MACE-MPA-0 (machine-learned potential) gives Ga1 In3 P2 Sb2 (space group Amm2, #38) (remark: without LO-TO splitting) a highest-frequency Γ mode without LO–TO splitting of 292 cm^-1. PET-MAD-S 1.6 (machine-learned potential) predicts that Ru6Al5Si (space group Cmmm) (remark: without LO-TO splitting) has a highest-frequency Γ mode without LO–TO splitting of 375 cm^-1.